DFT results

* isolated Ag atom adsorbed on 1L-WS2 at +3% biaxial strain: r2SCAN+rVV10 nearest-neighbor S distance at the saddle point of the minimum-barrier hop 2.69 Å, transition-state height above the clean surface's topmost atom, for the lowest-barrier hop 2.11 Å, Bader charge at the transition state of the lowest-barrier hop 0.19 e, abs(m_s) of the adatom from Hirshfeld partitioning, saddle point of the lowest-barrier hop 0.56 μ_B